Simulation summary

When CH3CH2I* → CH2CH2I* + H* on Mo(110) precovered with 2.9 (CH3)3CN/nm² (1.75 nm² cell) is calculated with harmonic transition-state theory on RPBE//rev-vdW-DF2 (remark: the barrier may be too high, as the path starts above the reactants' lowest state; the path may rise further; any barrier to entering the layer is left out; only an estimate, as no saddle converged; further bonds break past the saddle), the decadic logarithm of the reactive sticking coefficient at 300 °C in the absence of blocking by the layer is -18.8.
When a C atom (bonded to 3 F and C; one of 2 alike) of intact adsorbed hexafluoroacetylacetone (enol) on bare hexagonal La2O3(0001) (coverage 0.83 per nm²) is calculated with r2SCAN+rVV10, the smallest bond length d(C–F) is 1.33 Å, the max. C-F bond distance is 1.36 Å, the d(C–C) is 1.54 Å and the vertical position with respect to the top non-H surface atom prior to adsorption is 2.6 Å.